DFT results

Ba7ZrB6O18 (No. 148) by r2SCAN → number of 5p electrons per barium atom in filled states 5.9, normalized first moment of the occupied Ba 5p projected density of states about the VBM -10.51 eV, number of 4d electrons per zirconium atom in filled states 1.8, normalized first moment of the occupied Zr 4d projected density of states about the VBM -4.00 eV, number of 2p electrons per boron atom in filled states 1.1, normalized first moment of the occupied B 2p projected density of states about the VBM -3.90 eV
FeZnTl2F6 (No. 71) by r2SCAN+U → principal component of the electric field gradient at the thallium site -1.05 ×10²¹ V/m², Tl-site field-gradient asymmetry parameter 0.10, principal component of the electric field gradient at the zinc site -1.04 ×10²¹ V/m², Zn-site field-gradient asymmetry parameter 0.22, Zn NQCC (absolute value) 3.08 MHz, highest Zn NQR frequency 0.915 MHz